DFT results

InAgSc$_2$ (Fm$\bar{3}$m)
functional: BEEF-vdW
remark: without LO-TO splitting
highest zone-center phonon frequency: 184 cm⁻¹

ordered Cd$_{0.375}$Zn$_{0.625}$O (P3m1)
functional: PET-MAD-S 1.6 (machine-learned potential)
mean lattice thermal conductivity at 300 K: 10.52 W/(m K)
lattice thermal conductivity across the c axis at 300 K: 13.16 W/(m K)
lattice thermal conductivity along the c axis at 300 K: 5.236 W/(m K)
mean lattice thermal conductivity at 300 K with a single isotope of each element: 11.06 W/(m K)